Simulation summary

[DFT-r2SCAN] hafnium platinum carbide Hf3PtC [Cmcm, No. 63]: heat of formation = -0.99 eV per atom